First-principles data

We ran DFT-r2SCAN on Al1 Tm1 Zn1 [P6_3/mmc, #194] and found that its ratio of absorption cross-section to particle volume for a small sphere suspended in water at wavelengths of 400 to 700 nm is 19 μm²/μm³ and its ratio of absorption cross-section to particle volume for a small sphere suspended in water at wavelengths of 700 to 1350 nm is 6.2 μm²/μm³.

We ran DFT-r2SCAN on Ca1 Mg1 Sr1 [P4/nmm, #129] and found that its Sr 4d partial density of states at the Fermi level per eV per Sr atom is 1.08 and its Ca 3d partial density of states at the Fermi level per eV per Ca atom is 0.79.

When ReO2Br2 [I4/mmm] is calculated with r2SCAN+rVV10, the cell volume per atom is 21.0 Å^3/atom.

When Ge2 Li4 Mg1 S7 [Cc, #9] is calculated with DFT-r2SCAN, the average Bader volume of Li is 3.7 Å^3, the average Bader volume of Mg is 6.5 Å^3, the average Bader volume of Ge is 12.9 Å^3 and the average Bader volume of S is 34.5 Å^3.

When Cu9 In2 La3 [Immm, #71] is calculated with DFT-r2SCAN, the indium 5s occupation number per atom is 1.3, the centre of gravity of the occupied In 5s states with respect to the Fermi energy is -5.97 eV, the indium 5p occupation number per atom is 2.5 and the centre of gravity of the occupied In 5p states with respect to the Fermi energy is -2.98 eV.

We ran r2SCAN+rVV10 shifted to the HSE06 gap on Br6 In5 Rb1 [C2/m, #12] and found that its calculated offset of the absorption onset above the band gap is 0.10 eV, its direct absorption onset at α = 10 μm⁻¹ is 2.96 eV, its α_dir(589 nm) is 0.00 per μm and its limiting efficiency of a 0.5-micrometre-thick solar cell based on the direct absorption spectrum is 16.9 %.

When Br6 Cs1 La1 Mg1 [P-31c, #163] is calculated with r2SCAN+rVV10, the electric field gradient (EFG) Vzz at cesium nuclei is -3.50 ×10²¹ V/m², the η of the EFG at Cs is 0.00, the magnitude of CQ(Cs) is 0.290 MHz, the maximum cesium nuclear quadrupole resonance (NQR) frequency is 0.062 MHz, the electric field gradient (EFG) Vzz at lanthanum nuclei is 3.18 ×10²¹ V/m² and the η of the EFG at La is 0.00.

We ran DFT-r2SCAN on La4Mg3Fe2 [P2/m] and found that its worst-axis ρ0λ is 34.1 ×10⁻¹⁶ Ω m².